Computed values

formula & space group & functional & result \\
\hline
C$_7$H$_3$AsF$_8$N$_4$S$_3$ & P$\bar{1}$, no. 2 & r2SCAN+rVV10 & F 2p orbital occupancy per atom 5.5; barycentre of the filled part of the F 2p band referenced to the valence band edge E$_v$ -4.79 eV \\
Rb$_2$PtAs$_2$S$_6$ & P$\bar{3}$, no. 147 & r2SCAN+rVV10 & Rb 4p orbital occupancy per atom 6.0; barycentre of the filled part of the Rb 4p band referenced to the valence band edge E$_v$ -10.90 eV; Pt 5d orbital occupancy per atom 8.2; barycentre of the filled part of the Pt 5d band referenced to the valence band edge E$_v$ -4.30 eV; As 4s orbital occupancy per atom 1.7; barycentre of the filled part of the As 4s band referenced to the valence band edge E$_v$ -10.64 eV \\
CoPt$_3$ & Pmm2, no. 25 & r²SCAN & Co 3d orbital occupancy per atom 7.6; DOS-weighted average of E − E$_F$ over occupied Co 3d states -2.89 eV; Pt 5d orbital occupancy per atom 9.0; DOS-weighted average of E − E$_F$ over occupied Pt 5d states -3.59 eV \\
Y$_5$Sb$_2$P & Pnma, no. 62 & r2SCAN+rVV10 & Y 4d orbital occupancy per atom 2.2; DOS-weighted average of E − E$_F$ over occupied Y 4d states -1.99 eV; Sb 5s orbital occupancy per atom 1.5; DOS-weighted average of E − E$_F$ over occupied Sb 5s states -9.91 eV; Sb 5p orbital occupancy per atom 3.8; DOS-weighted average of E − E$_F$ over occupied Sb 5p states -3.14 eV \\
V$_{12}$PtAl$_3$ & Pmmm, no. 47 & r²SCAN & V 3d orbital occupancy per atom 4.0; DOS-weighted average of E − E$_F$ over occupied V 3d states -1.47 eV; Pt 5d orbital occupancy per atom 8.7; DOS-weighted average of E − E$_F$ over occupied Pt 5d states -4.92 eV; Al 3p orbital occupancy per atom 2.6; DOS-weighted average of E − E$_F$ over occupied Al 3p states -2.65 eV \\
CdPb$_2$O$_2$At$_2$ & C2/m, no. 12 & r2SCAN+rVV10 & Cd 4d orbital occupancy per atom 9.9; barycentre of the filled part of the Cd 4d band referenced to the valence band edge E$_v$ -7.86 eV; Pb 6s orbital occupancy per atom 1.8; barycentre of the filled part of the Pb 6s band referenced to the valence band edge E$_v$ -6.35 eV; Pb 6p orbital occupancy per atom 1.2; barycentre of the filled part of the Pb 6p band referenced to the valence band edge E$_v$ -2.75 eV \\
Sr8La3Ru3O21 & P1 & r²SCAN & O 2p orbital occupancy per atom 5.0; barycentre of the filled part of the O 2p band referenced to the valence band edge E$_v$ -2.30 eV \\
Ba$_2$BiBr & R$\bar{3}$m, no. 166 & r2SCAN+rVV10 & Ba 5p orbital occupancy per atom 6.0; barycentre of the filled part of the Ba 5p band referenced to the valence band edge E$_v$ -13.52 eV; Bi 6s orbital occupancy per atom 1.8; barycentre of the filled part of the Bi 6s band referenced to the valence band edge E$_v$ -9.05 eV; Bi 6p orbital occupancy per atom 5.0; barycentre of the filled part of the Bi 6p band referenced to the valence band edge E$_v$ -0.54 eV \\
Zr4PdAg & Cmmm & r²SCAN & Zr 4d orbital occupancy per atom 3.1; DOS-weighted average of E − E$_F$ over occupied Zr 4d states -1.50 eV; Pd 4d orbital occupancy per atom 9.3; DOS-weighted average of E − E$_F$ over occupied Pd 4d states -3.35 eV; Ag 4d orbital occupancy per atom 9.7; DOS-weighted average of E − E$_F$ over occupied Ag 4d states -5.52 eV \\
Mg$_4$Ni$_2$GaAl & P$\bar{6}$m2, no. 187 & r²SCAN & Al 3p orbital occupancy per atom 3.1; DOS-weighted average of E − E$_F$ over occupied Al 3p states -2.63 eV \\
NiRhCu$_{14}$ & Amm2, no. 38 & r²SCAN & Ni 3d orbital occupancy per atom 8.9; DOS-weighted average of E − E$_F$ over occupied Ni 3d states -1.45 eV; Rh 4d orbital occupancy per atom 8.6; DOS-weighted average of E − E$_F$ over occupied Rh 4d states -2.47 eV; Cu 3d orbital occupancy per atom 9.8; DOS-weighted average of E − E$_F$ over occupied Cu 3d states -2.96 eV \\
Ti2Fe2Ir2InGa & P-4m2 & r²SCAN & Ga 4p orbital occupancy per atom 2.6; DOS-weighted average of E − E$_F$ over occupied Ga 4p states -3.84 eV \\
Ba$_4$Ti$_3$O$_{10}$ & I4/mmm, no. 139 & r²SCAN & Ba 5p orbital occupancy per atom 5.9; barycentre of the filled part of the Ba 5p band referenced to the valence band edge E$_v$ -10.36 eV; Ti 3d orbital occupancy per atom 2.0; barycentre of the filled part of the Ti 3d band referenced to the valence band edge E$_v$ -2.91 eV; O 2p orbital occupancy per atom 5.1; barycentre of the filled part of the O 2p band referenced to the valence band edge E$_v$ -1.93 eV \\
PbLuCuSe$_3$ & Cmcm, no. 63 & r²SCAN & Cu 3d orbital occupancy per atom 9.7; barycentre of the filled part of the Cu 3d band referenced to the valence band edge E$_v$ -1.97 eV; Se 4p orbital occupancy per atom 4.7; barycentre of the filled part of the Se 4p band referenced to the valence band edge E$_v$ -2.88 eV \\
La$_2$CuZn$_3$Ge$_4$ & P$\bar{4}$m2, no. 115 & r²SCAN & La 5d orbital occupancy per atom 2.3; DOS-weighted average of E − E$_F$ over occupied La 5d states -3.21 eV; La 4f orbital occupancy per atom 0.2; DOS-weighted average of E − E$_F$ over occupied La 4f states -1.80 eV; Cu 3d orbital occupancy per atom 9.7; DOS-weighted average of E − E$_F$ over occupied Cu 3d states -3.41 eV \\
FePd$_4$Cu$_5$ & P4/mmm, no. 123 & r²SCAN & Fe 3d orbital occupancy per atom 6.6; DOS-weighted average of E − E$_F$ over occupied Fe 3d states -3.47 eV; Pd 4d orbital occupancy per atom 9.5; DOS-weighted average of E − E$_F$ over occupied Pd 4d states -2.72 eV; Cu 3d orbital occupancy per atom 9.7; DOS-weighted average of E − E$_F$ over occupied Cu 3d states -2.43 eV \\
Ba$_2$YHO$_3$ & P4/nmm, no. 129 & r²SCAN & H 1s orbital occupancy per atom 1.6; barycentre of the filled part of the H 1s band referenced to the valence band edge E$_v$ -0.73 eV \\
La$_4$AgGeN & Cmcm, no. 63 & r²SCAN & Ge 4s orbital occupancy per atom 1.4; DOS-weighted average of E − E$_F$ over occupied Ge 4s states -7.81 eV; Ge 4p orbital occupancy per atom 3.1; DOS-weighted average of E − E$_F$ over occupied Ge 4p states -1.58 eV; N 2p orbital occupancy per atom 3.9; DOS-weighted average of E − E$_F$ over occupied N 2p states -3.02 eV \\
LaAu$_2$Sn$_2$ & P2$_1$/m, no. 11 & r²SCAN & La 5d orbital occupancy per atom 2.1; DOS-weighted average of E − E$_F$ over occupied La 5d states -2.42 eV; La 4f orbital occupancy per atom 0.2; DOS-weighted average of E − E$_F$ over occupied La 4f states -1.58 eV; Au 5d orbital occupancy per atom 9.6; DOS-weighted average of E − E$_F$ over occupied Au 5d states -5.17 eV \\
Rh$_6$Zn$_5$Ge & Cmmm, no. 65 & r²SCAN & Rh 4d orbital occupancy per atom 8.7; DOS-weighted average of E − E$_F$ over occupied Rh 4d states -2.22 eV; Zn 3d orbital occupancy per atom 10; DOS-weighted average of E − E$_F$ over occupied Zn 3d states -6.89 eV; Ge 4s orbital occupancy per atom 1.4; DOS-weighted average of E − E$_F$ over occupied Ge 4s states -9.70 eV \\
Ca$_3$MgPd$_4$ & P4/mmm, no. 123 & r²SCAN & Pd 4d orbital occupancy per atom 9.7; DOS-weighted average of E − E$_F$ over occupied Pd 4d states -2.80 eV \\
Ti$_3$RhN & Cmcm, no. 63 & r²SCAN & Ti 3d orbital occupancy per atom 2.7; DOS-weighted average of E − E$_F$ over occupied Ti 3d states -2.16 eV; Rh 4d orbital occupancy per atom 8.3; DOS-weighted average of E − E$_F$ over occupied Rh 4d states -3.22 eV; N 2p orbital occupancy per atom 4.2; DOS-weighted average of E − E$_F$ over occupied N 2p states -5.33 eV \\
Ni$_8$SnAs$_2$ & P$\bar{1}$, no. 2 & r²SCAN & Ni 3d orbital occupancy per atom 8.9; DOS-weighted average of E − E$_F$ over occupied Ni 3d states -1.85 eV; Sn 5s orbital occupancy per atom 1.4; DOS-weighted average of E − E$_F$ over occupied Sn 5s states -8.76 eV; Sn 5p orbital occupancy per atom 3.1; DOS-weighted average of E − E$_F$ over occupied Sn 5p states -4.22 eV \\
Sr$_2$NiIr$_3$Ge$_4$ & P$\bar{4}$m2, no. 115 & r²SCAN & Ni 3d orbital occupancy per atom 8.9; DOS-weighted average of E − E$_F$ over occupied Ni 3d states -2.06 eV; Ir 5d orbital occupancy per atom 8.2; DOS-weighted average of E − E$_F$ over occupied Ir 5d states -2.95 eV; Ge 4s orbital occupancy per atom 1.5; DOS-weighted average of E − E$_F$ over occupied Ge 4s states -9.27 eV \\
LaAu$_6$In$_2$ & Immm, no. 71 & r²SCAN & In 5s orbital occupancy per atom 1.4; DOS-weighted average of E − E$_F$ over occupied In 5s states -5.41 eV; In 5p orbital occupancy per atom 2.2; DOS-weighted average of E − E$_F$ over occupied In 5p states -3.70 eV \\
PdZr$_6$Cl$_{15}$ & Im$\bar{3}$m, no. 229 & r2SCAN+rVV10 & Pd 4d orbital occupancy per atom 8.9; DOS-weighted average of E − E$_F$ over occupied Pd 4d states -5.46 eV; Zr 4d orbital occupancy per atom 2.5; DOS-weighted average of E − E$_F$ over occupied Zr 4d states -4.37 eV; Cl 3p orbital occupancy per atom 5.4; DOS-weighted average of E − E$_F$ over occupied Cl 3p states -5.61 eV \\
Sc4RuCu2Zn & R-3m & r²SCAN & Zn 3d orbital occupancy per atom 9.9; DOS-weighted average of E − E$_F$ over occupied Zn 3d states -7.31 eV \\
AgInTeS & I2$_1$2$_1$2$_1$, no. 24 & r2SCAN+rVV10 & Ag 4d orbital occupancy per atom 9.9; barycentre of the filled part of the Ag 4d band referenced to the valence band edge E$_v$ -3.37 eV; In 5s orbital occupancy per atom 1.0; barycentre of the filled part of the In 5s band referenced to the valence band edge E$_v$ -6.25 eV; In 5p orbital occupancy per atom 1.6; Te 5s orbital occupancy per atom 1.7 \\
Ag$_3$Au$_2$Ge & Imma, no. 74 & r²SCAN & Ag 4d orbital occupancy per atom 9.8; DOS-weighted average of E − E$_F$ over occupied Ag 4d states -4.79 eV; Au 5d orbital occupancy per atom 9.7; DOS-weighted average of E − E$_F$ over occupied Au 5d states -4.74 eV; Ge 4s orbital occupancy per atom 1.7; DOS-weighted average of E − E$_F$ over occupied Ge 4s states -8.79 eV \\
SrRh4As12 & Im-3 & r²SCAN & Rh 4d orbital occupancy per atom 8.2; DOS-weighted average of E − E$_F$ over occupied Rh 4d states -3.88 eV; As 4s orbital occupancy per atom 1.7; DOS-weighted average of E − E$_F$ over occupied As 4s states -11.95 eV; As 4p orbital occupancy per atom 3.4; DOS-weighted average of E − E$_F$ over occupied As 4p states -4.49 eV \\
Sr$_5$Sn$_2$Te$_2$ & Cmce, no. 64 & r2SCAN+rVV10 & Sn 5s orbital occupancy per atom 1.6; barycentre of the filled part of the Sn 5s band referenced to the valence band edge E$_v$ -6.54 eV; Sn 5p orbital occupancy per atom 4.1; barycentre of the filled part of the Sn 5p band referenced to the valence band edge E$_v$ -1.03 eV; Te 5s orbital occupancy per atom 1.8; barycentre of the filled part of the Te 5s band referenced to the valence band edge E$_v$ -11.30 eV \\
NaIn2NpBr6 & R3 & r2SCAN+U & In 5s orbital occupancy per atom 2.0; barycentre of the filled part of the In 5s band referenced to the valence band edge E$_v$ -2.46 eV; In 5p orbital occupancy per atom 0.7; Np 6d orbital occupancy per atom 1.7; Np 5f orbital occupancy per atom 4.2; barycentre of the filled part of the Np 5f band referenced to the valence band edge E$_v$ -0.34 eV \\